Computed values

We ran HSE06 on r2SCAN geometries on an In atom (bonded to 5 O at 2.04 to 2.22 Å) in amorphous ternary oxide containing indium and zinc in a mole ratio of 2 to 1 (defect-free, quenched sample 6) (remark: such values missed their lab check, which had only other elements; a learned potential made the glass; the sign means little, as η is near 1) and found that its quadrupole coupling constant C_Q of ¹¹⁵In is -113 MHz.

We ran r2SCAN meta-GGA on an In atom (neighbours O at 2.11, 2.14, 2.20, 2.21 and 2.39 Å; H at 1.85 Å; nearest metal Ga at 3.23 Å; 1.85 Å from the defect) at an O vacancy holding two H (charge 0; as two H on metals; the missing O was bonded to 3 In and 1 Ga; nearest metals Ga at 2.1 Å, In at 2.2 Å, In at 2.2 Å, In at 2.3 Å and In at 3.6 Å) in amorphous ternary oxide containing indium and gallium in a mole ratio of 3 to 1 (remark: such values missed their lab check, which had only other elements; a learned potential made the glass) and found that its quadrupole coupling constant C_Q of ¹¹⁵In is 198 MHz and its quadrupolar asymmetry parameter ηQ is 0.77.

We ran LAK on r2SCAN geometries on an In atom (bonded to 5 O; to 6 O without the defect; 2.73 Å from the defect) at interstitial H (charge +1; as a hydroxyl; nearest metals In at 2.6 Å, In at 2.7 Å, In at 2.8 Å, In at 2.9 Å and In at 3.0 Å) in amorphous ternary oxide containing indium and zinc in a mole ratio of 5 to 1 (remark: such values missed their lab check, which had only other elements; a learned potential made the glass) and found that its quadrupole coupling constant C_Q of ¹¹⁵In is -165 MHz.

We ran r2SCAN meta-GGA on an In atom (neighbours O at 2.13, 2.17, 2.17 and 2.22 Å; H at 1.79 Å; nearest metal In at 3.25 Å; 1.79 Å from the defect) at an O vacancy holding one H (charge -1; as H on metal; the missing O was bonded to 2 In, 1 Ga and 1 Zn; nearest metals Ga at 2.1 Å, In at 2.1 Å, Zn at 2.5 Å, In at 2.5 Å and In at 3.6 Å) in amorphous In-Ga-Zn-O (In:Ga:Zn = 3:2:1) (remark: such values missed their lab check, which had only other elements; a learned potential made the glass; metals trap two of the electrons, and in HSE06 such forms are almost never as stable as charge +1; includes a lasting rearrangement of the glass) and found that its quadrupole coupling constant C_Q of ¹¹⁵In is 368 MHz and its quadrupolar asymmetry parameter ηQ is 0.62.

When an In atom (bonded to 6 O; 3.84 Å from the defect) at an O vacancy with one H 3.8 Å away (charge -1; as H on metal; the missing O was bonded to 1 Ga and 2 Zn; the metals nearest to the vacant site are In at 1.6 Å, In at 1.8 Å, Zn at 1.9 Å, Zn at 3.5 Å and In at 3.6 Å) in amorphous In-Ga-Zn-O (In:Ga:Zn = 5:1:3) is calculated with r2SCAN meta-GGA (remark: such values missed their lab check, which had only other elements; a learned potential made the glass; it may ionize in a larger cell; metals trap two of the electrons, and in HSE06 such forms are almost never as stable as charge +1), the quadrupole coupling constant C_Q of ¹¹⁵In is -203 MHz and the quadrupolar asymmetry parameter ηQ is 0.42.

We ran HSE06 on r2SCAN geometries on an In atom (bonded to 6 O at 2.18 to 2.24 Å) in amorphous In-Ga-Zn-O (In:Ga:Zn = 2:1:3) (defect-free, quenched sample 4) (remark: such values missed their lab check, which had only other elements; a learned potential made the glass; the sign means little, as η is near 1) and found that its quadrupole coupling constant C_Q of ¹¹⁵In is -138 MHz.

We ran HSE06 on r2SCAN geometries on an In atom (bonded to 6 O at 2.13 to 2.27 Å) in In2O3 (amorphous) (defect-free, quenched sample 5) (remark: such values missed their lab check, which had only other elements; a learned potential made the glass) and found that its quadrupole coupling constant C_Q of ¹¹⁵In is 158 MHz.

When an In atom (bonded to 6 O; 3.68 Å from the defect) at an O vacancy (charge +2; the missing O was bonded to 1 In, 1 Ga and 2 Zn; nearest metals Zn at 1.9 Å, Zn at 2.2 Å, Ga at 2.4 Å, In at 2.6 Å and Zn at 3.1 Å) in amorphous In-Ga-Zn-O (In:Ga:Zn = 5:1:6) is calculated with LAK on r2SCAN geometries (remark: such values missed their lab check, which had only other elements; a learned potential made the glass), the quadrupole coupling constant C_Q of ¹¹⁵In is 272 MHz.

When an In atom (with a share of the trapped electrons; neighbours O at 2.09, 2.10 and 2.11 Å; nearest metal In at 2.74 Å; 1.82 Å from the defect) at an O vacancy (charge 0; the missing O was bonded to 3 In and 1 Zn; nearest metals In at 1.8 Å, In at 2.1 Å, Zn at 2.4 Å, In at 2.4 Å and Ga at 2.9 Å) in amorphous In-Ga-Zn-O (In:Ga:Zn = 3:1:1) is calculated with r2SCAN meta-GGA (remark: such values missed their lab check, which had only other elements; a learned potential made the glass), the quadrupole coupling constant C_Q of ¹¹⁵In is -198 MHz and the quadrupolar asymmetry parameter ηQ is 0.58.

We ran r2SCAN meta-GGA on an In atom (bonded to 5 O; 3.57 Å from the defect) at an O vacancy holding one H (charge +1; as H on metal; the missing O was bonded to 2 In and 1 Ga; nearest metals Ga at 2.0 Å, In at 2.1 Å, In at 2.2 Å, In at 3.4 Å and In at 3.6 Å) in amorphous ternary oxide containing indium and gallium in a mole ratio of 2 to 1 (remark: such values missed their lab check, which had only other elements; a learned potential made the glass; includes a lasting rearrangement of the glass) and found that its quadrupole coupling constant C_Q of ¹¹⁵In is -273 MHz and its quadrupolar asymmetry parameter ηQ is 0.87.

We ran r2SCAN meta-GGA on an In atom (with a share of the trapped electrons; neighbours O at 2.18, 2.19, 2.22, 2.31 and 2.49 Å; nearest metal Ga at 2.79 Å; 4.82 Å from the defect) at an O vacancy holding one H (charge -1; as H on metal; the missing O was bonded to 1 In and 2 Ga; nearest metals Ga at 1.7 Å, In at 2.0 Å, Ga at 3.0 Å, Ga at 3.5 Å and Ga at 3.5 Å) in amorphous ternary oxide containing indium and gallium in a mole ratio of 1 to 1 (remark: such values missed their lab check, which had only other elements; a learned potential made the glass; it may ionize in a larger cell; metals trap two of the electrons, and in HSE06 such forms are almost never as stable as charge +1; includes a lasting rearrangement of the glass) and found that its quadrupole coupling constant C_Q of ¹¹⁵In is -190 MHz and its quadrupolar asymmetry parameter ηQ is 0.60.

We ran r2SCAN meta-GGA on an In atom (bonded to 5 O; 3.64 Å from the defect) at an O vacancy (charge 0; the missing O was bonded to 2 In, 1 Ga and 1 Zn; nearest metals Zn at 1.6 Å, Ga at 1.7 Å, In at 2.4 Å, In at 2.6 Å and In at 3.5 Å) in amorphous In-Ga-Zn-O (In:Ga:Zn = 2:3:1) (remark: such values missed their lab check, which had only other elements; a learned potential made the glass) and found that its quadrupole coupling constant C_Q of ¹¹⁵In is -106 MHz and its quadrupolar asymmetry parameter ηQ is 0.66.

We ran HSE06 on r2SCAN geometries on an In atom (bonded to 5 O at 2.05 to 2.32 Å) in amorphous In-Zn oxide (In:Zn = 1:1) (defect-free, quenched sample 6) (remark: such values missed their lab check, which had only other elements; a learned potential made the glass) and found that its quadrupole coupling constant C_Q of ¹¹⁵In is 255 MHz.

We ran HSE06 on r2SCAN geometries on an In atom (bonded to 5 O at 2.04 to 2.30 Å) in amorphous In-Ga-Zn-O (In:Ga:Zn = 2:1:2) (defect-free, quenched sample 5) (remark: such values missed their lab check, which had only other elements; a learned potential made the glass; the sign means little, as η is near 1) and found that its quadrupole coupling constant C_Q of ¹¹⁵In is -259 MHz.

When an In atom (with a share of the trapped electrons; neighbours O at 2.06, 2.14 and 2.16 Å; nearest metal Ga at 2.66 Å; 1.77 Å from the defect) at an O vacancy with one H 2.3 Å away (charge -1; as H on metal; the missing O was bonded to 1 In, 1 Ga and 1 Zn; the metals nearest to the vacant site are Ga at 1.6 Å, In at 1.8 Å, Zn at 2.6 Å, Zn at 2.9 Å and Ga at 3.4 Å) in amorphous In-Ga-Zn oxide (In:Ga:Zn = 2:1:1) is calculated with r2SCAN meta-GGA (remark: such values missed their lab check, which had only other elements; a learned potential made the glass; metals trap two of the electrons, and in HSE06 such forms are almost never as stable as charge +1), the quadrupole coupling constant C_Q of ¹¹⁵In is -188 MHz and the quadrupolar asymmetry parameter ηQ is 0.65.

When an In atom (with a share of the trapped electrons; neighbours O at 2.11, 2.15, 2.15 and 2.17 Å; nearest metal Ga at 3.03 Å; 2.01 Å from the defect) at an O vacancy (charge 0; the missing O was bonded to 2 In and 1 Ga; nearest metals Ga at 1.4 Å, In at 2.0 Å, In at 2.0 Å, Ga at 3.1 Å and Zn at 3.1 Å) in amorphous InGaZnO4 with a low mass density of 4.75 g cm⁻³ is calculated with HSE06 on r2SCAN geometries (remark: such values missed their lab check, which had only other elements; a learned potential made the glass), the quadrupole coupling constant C_Q of ¹¹⁵In is 275 MHz and the quadrupolar asymmetry parameter ηQ is 0.31.